First-principles data

## Al2Sc4O9 (P2_1/c, #14)
GW (G0W0@r2SCAN) results
computed band gap: 7.24 eV

## Tm3Dy2Ge4 (P2_1/c, #14)
DFT-r2SCAN results
remark: 4f moments left out
net magnetic moment: 0.00 μB/atom

## VCaO2 (I4_1/amd, #141)
r2SCAN+U results
largest atomic moment: 2.21 μB
magnetisation: 0.00 T
lead of parallel spins over the best other order: -109 meV per magnetic atom

## cubic Laves phase W2Hf(210) slab
DFT-r2SCAN results
surface energy: 3.42 J/m2

## TaSc4N5 (I4/m, #87)
DFT-r2SCAN results
formation energy: -2.04 eV/atom

## MoV3O6 (R32, #155)
DFT-r2SCAN results
formation energy: -2.43 eV/atom

## SnZrLi (P4/nmm, #129)
the relaxation of a second structure type (r2SCAN) results
computed change of the functional's gap to the half-Heusler form: 0.00 eV
change of volume to the half-Heusler form: 17.5 %

## Sc4TlS3 (P6_3/mmc, #194)
DFT-r2SCAN results
bulk modulus: 92 GPa